Li₂Fe₃TeO₈ (#186), +2.25% biaxial strain in the (0001) plane | PBE | cell parameter a 6.089 Å | c lattice constant 9.736 Å | D_calc 4.642 g/cm3 | ⟨d_NN⟩ 1.976 Å | min. Fe–1NN distance 1.983 Å | maximum distance from Fe to its first-shell neighbors 2.154 Å
Si₂CO₆ (#5) | PBE | ΔH_f -2.05 eV per atom